Calculated properties

HSE06+D3(BJ) run on Se vacancy near the amorphous Al2O3/monolayer WSe2 interface, 1.5 Å inside the 1L-WSe2 from interface 2, site with 3 bonds to W (remark: one site in one model; this method missed its lab check; includes rebonding) finished: vertical level above valence band of monolayer WSe2 (charge 0 to -1) = 1.45 eV, relaxation energy after the vertical transition (charge 0 to -1) = 0.26 eV, vertical level above valence band of monolayer WSe2 (charge -1 to 0) = 0.91 eV, relaxation energy after the vertical transition (charge -1 to 0) = 0.27 eV, mass-weighted displacement ΔQ between the charge states (0/-1) = 5.1 amu^½ Å
TASK on r²SCAN+rVV10 geometries run on a shorted capacitor of polar (Pca21) Hf0.5Zr0.5O2 (001) between Mo(110) electrodes, 8 cation planes thick, ordered alloy, bcc Mo strained to fit the film, abrupt single-domain model, polarization counted from cubic fluorite, with 1/2 O added for each outermost cation at its top interface, polarized toward the top interface (remark: not checked against measurements) finished: out-of-plane electric field in the film (negative if it opposes the polarization) = 0.0 MV/cm